First-principles data

[DFT-LDA] TlPb [No. 166], Ga-on-Tl substitution, Ga doping level: 25%: lattice parameter a = 3.407 Å, unit-cell parameter c = 16.31 Å, doped-site bond distance d_avg, averaged over the 12 nearest neighbours = 3.382 Å, volumetric strain based on volume per atom = -3.138 %
[PET-OMat-S (machine-learned potential)] Si2CGe [No. 8]: volume = 15.4 A^3/atom
[WC] beta-SbO2 [C2/c], (001) surface, 9.1 Å film (remark: doubtful: it includes the strain energy of another functional's geometry): surface energy γ = 1.47 J/m2
[DFT (PBE)] ordered Mg0.75Zn0.25O [No. 221], N-on-O substitution (next to 4 Mg and 2 Zn), N doping level: 12.5%: lattice parameter a = 4.281 Å, doped-site bond distance d_avg, averaged over the 6 nearest neighbours = 2.124 Å, volumetric strain based on volume per atom = 0.584 %